ordered Sn0.8Ge0.2Te (100) in I4, #79, 14.7-Å-thick slab; PBEsol; IP 4.32 eV
MgZnTe2 in Pna21, (010) surface, 17.7 Å film; r²SCAN; surface energy 0.30 J m⁻²